Simulation summary

With HSE06+D3, we obtain for Ge2P2Se5 [P-3m1] a formation energy per atom of -0.03 eV atom⁻¹.

In the lab, Mg3(PO4)2 (P21/c) shows a formation enthalpy of -3780.7 kJ/mol, or -3.0142 eV/atom (298 K). Calculations on farringtonite magnesium phosphate [No. 14] with r2SCAN yield a formation energy per atom of -2.87 eV atom⁻¹.

Calculations on Dy3Al [P63/mmc] with r2SCAN yield a formation energy per atom of -0.25 eV atom⁻¹.

With r2SCAN+rVV10, we obtain for CCPS [No. 14] a formation energy per atom of -0.51 eV atom⁻¹.

Calculations on CsScW2O8 [P-3m1] with HSE06 yield a formation energy per atom of -2.56 eV atom⁻¹.

With r2SCAN+rVV10, we obtain for Ti₃ZnO [No. 63] a formation energy per atom of -1.33 eV atom⁻¹.

Calculations on CaTi(BO₃)₂ [No. 148] with r2SCAN yield a formation energy per atom of -3.05 eV atom⁻¹.

Calculations on hcp europium with r2SCAN yield a formation energy per atom of 0.01 eV atom⁻¹.